[PBEsol] Cd2Be3S3Se2 [No. 160]: θ_D from the mean sound velocity = 333.8 K
[PBEsol] Lu5ScWO12 [No. 1], on the lattice of YLu5WO12: min. optical phonon freq. at Γ (imag. as negative) = 76.63 cm-1, orientationally averaged electronic relative permittivity ε_r,∞ = 4.847, n_avg (long-wavelength limit, mean over directions) = 2.202
[HSE06] CuAl3As2Se2 [No. 115]: calculated E_gap = 2.07 eV
[PBEsol] Sc3Ir2Zn [No. 123]: basal-plane resistivity due to electron-phonon scattering at 300 K = 14.46 μΩ·cm, phonon-limited resistivity along the c axis at 300 K = 11.78 μΩ·cm, electron-phonon coupling strength λ = 0.188, mean free path of electrons at 300 K = 18.65 nm
[PBEsol+SOC] Cr2Pt3 [I4/mmm]: density of electronic states g(E) within roughly 0.2 eV on either side of the Fermi level = 0.996 states/eV per atom, largest local spin magnetic moment μ_spin = 0.344 μ_B, maximum on-site orbital magnetic moment (absolute value) = 0.006 μ_B
[r²SCAN] La3Zn2Si [No. 123]: density of electronic states g(E) within roughly 0.2 eV on either side of the Fermi level = 1.014 states/eV per atom, polarization-averaged intraband plasma energy = 3.659 eV, ħω_p,ab = 4.080 eV, c-axis unscreened plasma energy = 2.622 eV, orientationally averaged ρλ figure of merit = 13.98 10⁻¹⁶ Ω m², resistivity–mean free path product in the basal plane = 10.98 10⁻¹⁶ Ω m²
[r²SCAN] ZrCu3 [No. 194]: formation energy from the elements = -0.08 eV/atom
[PBEsol] BaSr2Y [No. 123]: volume = 46.2 Å3/atom
[r2SCAN+D4] LiSrCuF6 [P312], +1.5% uniaxial strain along [1-100]: volume = 13.1 Å3/atom
[HSE06] SrSnF6 [No. 166]: calculated E_gap = 7.26 eV
[r²SCAN] BeZnCd4Te6 [Cm]: volume = 31.6 Å3/atom
[r²SCAN] Ge3S2Se2Te2 [No. 156] (remark: doubtful: it includes the strain energy of another functional's geometry): formation energy from the elements = -0.05 eV/atom
[PBEsol] Sr5CaAg4Zn2 [No. 12], at 2 GPa (remark: without LO-TO splitting): highest optical phonon frequency at Γ = 174 cm-1
[PBEsol] CuAl4 [R-3m] (remark: without LO-TO splitting): highest optical phonon frequency at Γ = 312 cm-1
[vdW-DF3-opt1] CsBeAs [No. 194]: direction-averaged hole mass m_h (harmonic mean) = 0.333 mₑ, VRH shear modulus G = 29.94 GPa, Young's modulus (Voigt–Reuss–Hill average) = 72.02 GPa, total energy with respect to the C2/m structure = 82.88 meV/atom, ν_H = 0.203
[HISS] Mg2C3 [No. 12], +3% biaxial strain in the (100) plane: calculated E_gap = 1.95 eV
[PBEsol] LaInGa [P3m1]: θ_D from the mean sound velocity = 266.8 K
[LDA] Sn2H3Br [No. 63] (remark: doubtful: the gap is so narrow that the bands may be inverted): conduction-band effective mass = 0.27 mₑ
[PET-OMAD-S (machine-learned potential)] BaZnAgGe2 [No. 119]: volume = 21.6 Å3/atom
[HSE06] HfPtCuZn [No. 216]: density of electronic states g(E) within roughly 0.2 eV on either side of the Fermi level = 0.467 states/eV per atom, ⟨v_F⟩ = 5.726 10⁵ m/s, VRH shear modulus G = 27.83 GPa, Young's modulus (Voigt–Reuss–Hill average) = 78.86 GPa, single-crystal elastic constant C11 = 177.9 GPa, single-crystal elastic constant C12 = 148.2 GPa
[PET-OMat-S (machine-learned potential)] LaScIn2N4 [No. 65]: volume = 14.1 Å3/atom
[revTPSS] BaPdH6 [No. 166], on the lattice of SrPdH6: calculated E_gap = 1.98 eV
[r²SCAN] RhNiCuAl3 [No. 99]: formation energy from the elements = -0.69 eV/atom
[MACE-MPA-0 (machine-learned potential)] Gd2Rh6BC [Fm-3m]: min. optical phonon freq. at Γ (imag. as negative) = 78.08 cm-1